First-principles data

* cubic MnMoAs in F4̄3m: GGA-PBEsol lowest zone-centre optic mode frequency (negative when imaginary) 211.4 cm-1
* 1T-silicon ditelluride, Nb-on-Si substitution (Nb_{Si}), 1 in 18: rVV10 (remark: doubtful) mean density of states in a window of roughly ±0.4 eV centred on E_F 0.530 states/eV per atom
* monoclinic AlPd₈Fe₂(100) slab in C2/m, 13.2 Å film: GGA-PBEsol work function 4.5 eV
* rhombohedral Al₂Ga₂NP₃ in R3m, neutral missing P atom (v_{P}) (next to 1 Al and 3 Ga), 32-atom cell: r2SCAN meta-GGA (remark: doubtful) net spin magnetisation per cell 0.250 μ_B, maximum site-projected spin moment 0.028 μ_B
* orthorhombic lanthanum gallate, Ca-on-La substitution (Ca_{La}), 1 in 8: r2SCAN+D3(BJ)-ATM (remark: doubtful: it includes the strain energy of another functional's geometry) ΔE_sub 4.0 eV
* Sc2TiRh3 in P4/mmm, (110) surface, 8.8 Å film: r2SCAN meta-GGA (remark: doubtful: the k-mesh, or the interpolation on it, may be too coarse) mean density of states in a window of roughly ±0.2 eV centred on E_F 0.570 states/eV per atom
* monoclinic ordered Zn₀.₅Hg₀.₅Se in Cm: r2SCAN meta-GGA transverse elastic wave velocity in the polycrystal 1.688 km s⁻¹, θ_D^el 190.7 K
* trigonal Ti₂TaC₃ in P3̄m1: rev-vdW-DF2 mean density of states in a window of roughly ±0.4 eV centred on E_F 0.264 states/eV per atom
* Sn₂ZnY, (100)-oriented film, about 9 Å thick, with Ge for the outermost Sn: HISS work function 3.9 eV
* monoclinic Ir₃Ru₃V₂ in Pm, neutral missing Ir atom (Va_{Ir}) (site 2 of 3), 32-atom cell: BLYP mean density of states in a window of roughly ±0.4 eV centred on E_F 0.976 states/eV per atom
* rhombohedral Pd₃Pt₅ in R3̄m, Cu-on-Pd substitution (Cu_{Pd}), 1 in 12: HSE06 hybrid DFT mean density of states in a window of roughly ±0.4 eV centred on E_F 1.122 states/eV per atom
* cubic RhNb₃ in Pm3̄n, Li-on-Rh substitution (Li_{Rh}), 1 in 8: HSE06 hybrid DFT mean density of states in a window of roughly ±0.4 eV centred on E_F 0.603 states/eV per atom
* Sn3GeO8 in Immm, (010) surface, 9.9 Å film: rSCAN E_vac − E_VBM 7.5 eV
* Ni3Zn in Pm-3m: PBEsol+DMFT highest long-lived on-site d-electron moment in the paramagnetic (PM) phase 0.225 μ_B, largest instantaneous d-electron local moment 0.990 μ_B, quasiparticle mass enhancement factor m*/m_b 1.962
* HgO in P3221, Mn substituting for Hg, 1 in 12: PBEsol+DMFT highest long-lived on-site d-electron moment in the paramagnetic (PM) phase 4.743 μ_B, largest instantaneous d-electron local moment 4.770 μ_B
* monoclinic Al₂Ga₂N₃As in Cm, neutral antisite Al on the Ga sublattice (Al_{Ga}) (site 4 of 4), 32-atom cell, from the pure elements: r2SCAN+SOC (remark: doubtful: it includes the strain energy of another functional's geometry) defect formation enthalpy ΔH_f -1.2 eV
* tetragonal AlCuAgTi in P4mm, neutral missing Al atom (v_{Al}), 32-atom cell: GGA-PBEsol mean density of states in a window of roughly ±0.4 eV centred on E_F 0.776 states/eV per atom
* tetragonal AuPt₅V₄(110) slab in P4/mmm, 7.6 Å film: r2SCAN meta-GGA calculated bandgap 0.0 eV
* Tl2HgSiSe4 in I-42m, neutral Si-on-Hg antisite, 32-atom cell, from the pure elements: BEEF-vdW (remark: doubtful: it includes the strain energy of another functional's geometry) defect formation enthalpy ΔH_f 0.6 eV
* TiNbWAl in F-43m, neutral W-on-Nb antisite, 32-atom cell, from the pure elements: GGA-PBEsol defect formation enthalpy ΔH_f 0.4 eV
* orthorhombic AlYN₂(010) slab in Pna2₁, 10.5 Å film: DFT-LDA (remark: doubtful: it includes the strain energy of another functional's geometry) surface energy σ 1.7 J/m²
* cubic CdSe (cadmium selenide) in Fm3̄m, Pt-on-Cd substitution (Pt_{Cd}), 1 in 27: r2SCAN+rVV10 ΔE_sub 1.5 eV
* hexagonal Al₂GaC in P6₃/mmc, Si-on-Ga substitution (Si_{Ga}), 25% Si: vdW-DF3-opt1 mean density of states in a window of roughly ±0.4 eV centred on E_F 0.216 states/eV per atom
* NbPt3 in I4/mmm, neutral Pt vacancy (site 1 of 2), 36-atom cell, Pt-rich: r2SCAN+SOC (remark: doubtful: it includes the strain energy of another functional's geometry) defect formation enthalpy ΔH_f 1.4 eV